Calculated properties

- MnO₄Sc₂ (space group Fd3̄m): r2SCAN+U shear modulus 68 GPa, Young's modulus 179 GPa
- K8Li31Al8O32 (space group P1): r2SCAN meta-GGA shear modulus 39 GPa, Young's modulus 98 GPa
- Ge₂HN₃ (space group Cmc2₁): r2SCAN meta-GGA shear modulus 69 GPa, Young's modulus 157 GPa
- Al₂Cu₄La (space group Pnma): r2SCAN meta-GGA shear modulus 40 GPa, Young's modulus 106 GPa
- InMo₂₄Si₇ (space group Im3̄): r2SCAN meta-GGA shear modulus 136 GPa, Young's modulus 347 GPa
- Pr2Ir3Al (space group R-3m): r2SCAN meta-GGA shear modulus 59 GPa, Young's modulus 157 GPa
- HOSm (space group F4̄3m): r2SCAN meta-GGA shear modulus 73 GPa, Young's modulus 184 GPa
- CuHgSe₂ (space group I4̄2d): r2SCAN meta-GGA shear modulus 13 GPa, Young's modulus 36 GPa
- Cs₂H₁₂N₆Sn (space group P3̄): r2SCAN+rVV10 shear modulus 10 GPa, Young's modulus 26 GPa
- layered LiMoO₂ (space group R3̄m): r2SCAN+rVV10 shear modulus 115 GPa, Young's modulus 287 GPa
- HfN₅Sc₅ (space group Cm): r2SCAN meta-GGA shear modulus 141 GPa, Young's modulus 338 GPa
- BiNi₁₅Si₂₄ (space group P3m1): r2SCAN meta-GGA shear modulus 62 GPa, Young's modulus 165 GPa
- LiHgAsO4 (space group Pnma): r2SCAN meta-GGA shear modulus 15 GPa, Young's modulus 42 GPa
- O₇U₂Y (space group R3̄m): r2SCAN meta-GGA shear modulus 62 GPa, Young's modulus 168 GPa
- Gd₂HgS₄ (space group Fd3̄m): r2SCAN meta-GGA shear modulus 22 GPa, Young's modulus 58 GPa
- Hf₂N₂S (space group Immm): r2SCAN meta-GGA shear modulus 72 GPa, Young's modulus 184 GPa
- C₃Hf₂Nb (space group P3̄m1): r2SCAN+rVV10 shear modulus 211 GPa, Young's modulus 504 GPa
- BaSnO2 (space group P21/c): r2SCAN meta-GGA shear modulus 25 GPa, Young's modulus 66 GPa
- CeSiTh (space group I4/mmm): r2SCAN+rVV10 shear modulus 48 GPa, Young's modulus 121 GPa
- Hf₂Ir₂La (space group I4/mmm): r2SCAN meta-GGA shear modulus 32 GPa, Young's modulus 89 GPa
- C₅Nb₅Zr (space group C2/m): DFT (PBEsol) shear modulus 171 GPa, Young's modulus 422 GPa
- AlCuHg₂S₄ (space group I4̄): r2SCAN+rVV10 shear modulus 23 GPa, Young's modulus 62 GPa
- SrPdIn2 (space group Cmcm): r2SCAN meta-GGA shear modulus 26 GPa, Young's modulus 66 GPa
- AsSc₃Se₂ (space group Immm): r2SCAN+rVV10 shear modulus 55 GPa, Young's modulus 136 GPa
- Ag₂PdSn₄ (space group C2/m): r2SCAN+rVV10 shear modulus 18 GPa, Young's modulus 49 GPa
- LaSI (lanthanum sulfoiodide) (space group Pbca): r2SCAN meta-GGA shear modulus 17 GPa, Young's modulus 45 GPa
- Ag₂Y (space group I4/mmm): r2SCAN+rVV10 shear modulus 34 GPa, Young's modulus 90 GPa
- MoO₄Sc (space group Pbcn): r2SCAN+U shear modulus 85 GPa, Young's modulus 221 GPa
- N₃₂Sr₃₂V₇W (space group P1): r2SCAN meta-GGA shear modulus 34 GPa, Young's modulus 88 GPa
- GaNbSi (space group Cmcm): r2SCAN meta-GGA shear modulus 113 GPa, Young's modulus 273 GPa
- HfMo₂O₈ (hafnium molybdate) (space group P2₁3): r2SCAN meta-GGA shear modulus 32 GPa, Young's modulus 87 GPa
- BaKPS₄ (space group Pnma): r2SCAN+rVV10 shear modulus 10 GPa, Young's modulus 25 GPa